Computed values

MoAs2 [Cmc21] (-2% biaxial strain in the (001) plane) was studied in r²SCAN, where its maximum first-shell As–neighbour separation r_max equals 2.588 Å and its strain along the (001) plane normal equals 1.542 %.
Within r²SCAN, ordered ZnGeP0.5As1.5 [P1] (under uniaxial strain of +2% in the [100] direction) is found to have a maximum first-shell As–neighbour separation r_max of 2.540 Å and an average transverse strain of -0.439 %.
ordered InP0.25As0.25Sb0.5 [Aem2] (at 2 gigapascals) was studied in r²SCAN, where its maximum first-shell As–neighbour separation r_max equals 2.634 Å and its change in cell volume equals -3.486 %.
Sc2CoAs [Amm2] was studied in r²SCAN, where its maximum first-shell As–neighbour separation r_max equals 2.834 Å.
Within r²SCAN, InAuAs2 [C2/m] ((001)-plane biaxial strain: +0.8%) is found to have a maximum first-shell As–neighbour separation r_max of 2.549 Å and a strain along the (001) plane normal of -0.866 %.
Within r²SCAN, MnP-type RhAs (under uniaxial strain of +0.8% in the [001] direction) is found to have a maximum first-shell As–neighbour separation r_max of 2.646 Å and an average transverse strain of -0.263 %.
Within r²SCAN, ordered In0.8Ga0.2As0.6Sb0.4 [Imm2] is found to have a maximum first-shell As–neighbour separation r_max of 2.924 Å.
VNiAs [Pnma] (under uniaxial strain of +3% in the [100] direction) was studied in r²SCAN, where its maximum first-shell As–neighbour separation r_max equals 2.648 Å and its average transverse strain equals -0.841 %.
B5N3As2 [Cm] ((001)-plane biaxial strain: +1%) was studied in r²SCAN, where its maximum first-shell As–neighbour separation r_max equals 2.058 Å and its strain along the (001) plane normal equals -0.378 %.
In3B2As5 [Imm2] ((100)-plane biaxial strain: -1.5%) was studied in r²SCAN, where its maximum first-shell As–neighbour separation r_max equals 2.249 Å and its strain along the (100) plane normal equals 1.010 %.
Ga4AlAs2Sb3 [Imm2] (-1% biaxial strain in the (100) plane) was studied in HSE06, where its maximum first-shell As–neighbour separation r_max equals 2.508 Å and its strain along the (100) plane normal equals 0.541 %.
K2SiAsP [Ima2] (under uniaxial strain of -0.8% in the [001] direction) was studied in HSE06, where its maximum first-shell As–neighbour separation r_max equals 2.372 Å and its average transverse strain equals 0.163 %.
Within HSE06, Sc4As2Se3 [C2/m] (under uniaxial strain of +1.5% in the [010] direction) is found to have a maximum first-shell As–neighbour separation r_max of 2.665 Å and an average transverse strain of -0.338 %.
Ga2AlAs3 [Cmc2_1] (under uniaxial strain of -1.5% in the [100] direction) was studied in HSE06, where its maximum first-shell As–neighbour separation r_max equals 2.465 Å and its average transverse strain equals 0.348 %.
Al8N2P4SbAs [Fmm2] (under uniaxial strain of +3% in the [001] direction) was studied in r²SCAN, where its maximum first-shell As–neighbour separation r_max equals 2.429 Å and its average transverse strain equals -0.901 %.
Within HSE06, InAl3P2SbAs [Cm] (-2% biaxial strain in the (100) plane) is found to have a maximum first-shell As–neighbour separation r_max of 2.479 Å and a strain along the (100) plane normal of 1.069 %.
Within HSE06, B4BiAsSb2 [Amm2] ((001)-plane biaxial strain: +1.6%) is found to have a maximum first-shell As–neighbour separation r_max of 2.217 Å and a strain along the (001) plane normal of -0.945 %.
Cd2Sn2AsSb3 [C2] (-1.5% biaxial strain in the (100) plane) was studied in r²SCAN, where its maximum first-shell As–neighbour separation r_max equals 2.655 Å and its strain along the (100) plane normal equals 1.814 %.
As4Te5 [P2_1/m] (at 1 gigapascals) was studied in HSE06+D3, where its maximum first-shell As–neighbour separation r_max equals 2.635 Å and its change in cell volume equals -6.680 %.
C4H6As10 [P2_1/c] (at 0.5 gigapascals) was studied in r²SCAN+D3(BJ), where its maximum first-shell As–neighbour separation r_max equals 1.929 Å and its change in cell volume equals -4.292 %.
ordered Mg3Pd4Sb0.5As0.5 [P2/m] ((001)-plane biaxial strain: -0.5%) was studied in r²SCAN, where its maximum first-shell As–neighbour separation r_max equals 2.716 Å and its strain along the (001) plane normal equals 0.375 %.
Within r²SCAN, In7N2PAs4 [Imm2] (at 4.5 GPa) is found to have a maximum first-shell As–neighbour separation r_max of 2.560 Å and a change in cell volume of -5.287 %.
Within r²SCAN, In8As3Sb5 [C222] (-2.4% uniaxial strain along [100]) is found to have a maximum first-shell As–neighbour separation r_max of 3.139 Å and an average transverse strain of 0.741 %.
ordered In0.75Ga0.25As [Amm2] was studied in PBEsol, where its maximum first-shell As–neighbour separation r_max equals 2.692 Å.
ordered In0.6Al0.4As0.4Sb0.6 [Cm] ((001)-plane biaxial strain: +1%) was studied in HSE06, where its maximum first-shell As–neighbour separation r_max equals 2.682 Å and its strain along the (001) plane normal equals -0.826 %.
Within r²SCAN, HfZrTiNi4As3P [Pm] (-1% biaxial strain in the (001) plane) is found to have a maximum first-shell As–neighbour separation r_max of 2.768 Å and a strain along the (001) plane normal of 0.764 %.
Within HSE06, CsTaAs2O8 [C2/m] (+1% biaxial strain in the (010) plane) is found to have a maximum first-shell As–neighbour separation r_max of 1.705 Å and a strain along the (010) plane normal of -0.304 %.
Within HSE06, ordered Ga0.2Al0.8As0.8Sb0.2 [Imm2] ((001)-plane biaxial strain: -0.75%) is found to have a maximum first-shell As–neighbour separation r_max of 2.470 Å and a strain along the (001) plane normal of 0.664 %.
WAs2 [Cmc2_1] (under uniaxial strain of -0.5% in the [001] direction) was studied in r²SCAN, where its maximum first-shell As–neighbour separation r_max equals 2.614 Å and its average transverse strain equals 0.126 %.
Within HSE06, ordered AlP0.25As0.25Sb0.5 [Cm] (under uniaxial strain of +3% in the [001] direction) is found to have a maximum first-shell As–neighbour separation r_max of 2.495 Å and an average transverse strain of -0.730 %.
Mo2As3 [C2/m] (under uniaxial strain of +1% in the [001] direction) was studied in r²SCAN, where its maximum first-shell As–neighbour separation r_max equals 2.607 Å and its average transverse strain equals -0.256 %.
Cs4Au2AsP [Amm2] (-1.6% uniaxial strain along [100]) was studied in HSE06, where its maximum first-shell As–neighbour separation r_max equals 2.512 Å.